Computed values

* GeFCl (space group P1, #1): r2SCANh theoretical widest gap in the density of states around E_F 5.052 eV, theoretical occupied-unoccupied gap 5.052 eV
* Ba₂Se₃ (space group Cmc2₁, #36), cesium substitutional on barium (Cs_Ba), 1/12 substitution: r2SCANh theoretical widest gap in the density of states around E_F 1.221 eV, theoretical occupied-unoccupied gap 0.512 eV, total magnetization of the cell 1 μ_B, largest on-site spin moment 0.203 μ_B
* AgTlSn₂Cl₆ (space group P1, #1), neutral tin vacancy (V_Sn) (6-fold site), periodic cell with 30 atoms: HSE06 theoretical widest gap in the density of states around E_F 2.289 eV, theoretical occupied-unoccupied gap 2.289 eV
* YIn₆GaN₈ (space group P-42m, #111), lead substitutional on indium (Pb_In) (site 3 of 3), 1/12 substitution: HSE06 theoretical widest gap in the density of states around E_F 0.917 eV, theoretical occupied-unoccupied gap 0.000 eV
* InGaAl₃Sb₅ (space group P1, #1), thallium substitutional on aluminum (Tl_Al) (site 3 of 3), 1/9 substitution: MS0 theoretical widest gap in the density of states around E_F 0.700 eV, theoretical occupied-unoccupied gap 0.700 eV
* high-pressure clinoenstatite (magnesium metasilicate) (space group C2/c, #15), niobium substitutional on silicon (Nb_Si), 1/8 substitution: PBEsol theoretical widest gap in the density of states around E_F 3.569 eV, theoretical occupied-unoccupied gap 0.715 eV; vs experiment: undoped MgSiO3 (enstatite, Pbca): band gap = 8.8 eV (300 K, normal-incidence specular reflectance)
* Ge₂Bi₂Te₅ (space group R3m, #160), indium substitutional on germanium (In_Ge) (site 2 of 2), 1/8 substitution: HSE06 theoretical widest gap in the density of states around E_F 0.320 eV, theoretical occupied-unoccupied gap 0.017 eV, total magnetization of the cell 1 μ_B, largest on-site spin moment 0.111 μ_B
* ilmenite lithium niobate: r2SCANh theoretical widest gap in the density of states around E_F 5.270 eV, theoretical occupied-unoccupied gap 5.270 eV; vs experiment: LiNbO3 (R3c): band gap = 4.0 eV (approximate)